Calculated properties

Formula  Space group  System  Theory  Remark  Result
alpha-quartz SiO2  P3221  interstitial Au, net spin 1 μB at charge 0 and 0 μB at charge -1, in a metastable form at charge -1  r2SCAN meta-GGA  one charge is never the lowest (negative U)  generalized coordinate change ΔQ, charge states 0/-1 2.56 amu^½ Å; maximum atomic displacement between charge states 0 and -1 0.23 Å
beta-silicon nitride  -  H$_{i}$–O$_{i}$ complex, net spin 0 μB at charge +1 and 1 μB at charge 0  DD-r²SCAN  one charge is never the lowest (negative U)  generalized coordinate change ΔQ, charge states +1/0 2.57 amu^½ Å; maximum atomic displacement between charge states +1 and 0 0.44 Å
monoclinic hafnium oxide  P2$_1$/c  Zr$_{Hf}$–H$_{i}$ complex, net spin 1 μB at charge 0 and 0 μB at charge -1, in a metastable form at charge -1  HISS  one charge is never the lowest (negative U)  generalized coordinate change ΔQ, charge states 0/-1 2.49 amu^½ Å; maximum atomic displacement between charge states 0 and -1 0.16 Å
HfSiO4  I41/amd  P on Si's site, net spin 0 μB at charge -1 and 1 μB at charge -2  r2SCAN meta-GGA  it has rearranged away from the named sites; one charge is never the lowest (negative U); one charge would lose its carrier to a band  generalized coordinate change ΔQ, charge states -1/-2 3.87 amu^½ Å; maximum atomic displacement between charge states -1 and -2 0.46 Å
4H-silicon carbide  P6$_3$mc  Au$_{i}$ defect, net spin 1 μB at charge 0 and 0 μB at charge -1, in a metastable form at charge 0  HISS  one charge is never the lowest (negative U)  generalized coordinate change ΔQ, charge states 0/-1 1.54 amu^½ Å; maximum atomic displacement between charge states 0 and -1 0.12 Å
H interstitial close to the Si(110)/SiO$_2$ interface  -  0.0 Å into the Si from interface 2, bonded to 1 O at charge +1, bonded to 1 Si at charge -1  HSE06 hybrid DFT  one site in one model; its depth differs with its charge; this method missed its lab check; includes rebonding  offset ΔQ of the potential energy minima in the configuration coordinate diagram, +1/-1 5.6 amu^½ Å
gallium arsenide  -  Ti$_{Ga}$ defect, net spin 0 μB at charge +1 and 1 μB at charge 0  HSE06 hybrid DFT  -  generalized coordinate change ΔQ, charge states +1/0 1.48 amu^½ Å; maximum atomic displacement between charge states +1 and 0 0.05 Å
silicon  -  Nb$_{i}$ defect, net spin 2 μB at charge +1 and 1 μB at charge 0  HSE06 hybrid DFT  -  generalized coordinate change ΔQ, charge states +1/0 1.07 amu^½ Å; maximum atomic displacement between charge states +1 and 0 0.07 Å
zinc-blende InP  F-43m  Ga on P's site, net spin 2 μB at charge 0 and 1 μB at charge -1  HSE06 hybrid DFT  the spin is unsure  generalized coordinate change ΔQ, charge states 0/-1 3.11 amu^½ Å; maximum atomic displacement between charge states 0 and -1 0.14 Å
alpha-alumina  R-3c  C$_{i}$ defect, net spin 1 μB at charge -1 and 0 μB at charge -2  DD-r²SCAN  -  generalized coordinate change ΔQ, charge states -1/-2 3.21 amu^½ Å; maximum atomic displacement between charge states -1 and -2 0.41 Å
gallium nitride  -  Hg$_{Ga}$ defect, net spin 1 μB at charge 0 and 0 μB at charge -1  r2SCAN meta-GGA  -  generalized coordinate change ΔQ, charge states 0/-1 1.13 amu^½ Å; maximum atomic displacement between charge states 0 and -1 0.06 Å
H interstitial near the amorphous ZrO$_2$/amorphous SiO$_2$ interface  -  1.3 Å into the amorphous SiO2 from interface 1, bonded to 1 O at charge +1, bonded to 1 Si at charge -1  HSE06 hybrid DFT  one site in one model; a metastable level; the H stays a proton, with its electrons on the stack's own atoms; its depth differs with its charge; this method missed its lab check; includes rebonding  offset ΔQ of the potential energy minima in the configuration coordinate diagram, 0/-1 4.6 amu^½ Å
monoclinic IGZO  P2/m  V$_{Zn}$ defect, with its cations ordered, net spin 1 μB at charge -1 and 0 μB at charge -2  HISS  one charge is never the lowest (negative U)  generalized coordinate change ΔQ, charge states -1/-2 2.84 amu^½ Å; maximum atomic displacement between charge states -1 and -2 0.12 Å
wurtzite AlN  P63mc  Ru on Al's site, net spin 2 μB at charge -1 and 3 μB at charge -2  HSE06 hybrid DFT  the spin is unsure  generalized coordinate change ΔQ, charge states -1/-2 5.31 amu^½ Å; maximum atomic displacement between charge states -1 and -2 0.48 Å
germanium  -  V$_{Ge}$–H$_{i}$ complex, net spin 0 μB at charge -1 and 1 μB at charge -2  HISS  the spin is unsure  generalized coordinate change ΔQ, charge states -1/-2 2.82 amu^½ Å; maximum atomic displacement between charge states -1 and -2 0.13 Å
beta-gallium oxide  -  C$_{O}$ defect, on the O site with 3 Ga neighbours at a mean 1.87 Å, net spin 0 μB at charge 0 and 1 μB at charge -1  r2SCAN meta-GGA  -  generalized coordinate change ΔQ, charge states 0/-1 3.90 amu^½ Å; maximum atomic displacement between charge states 0 and -1 0.61 Å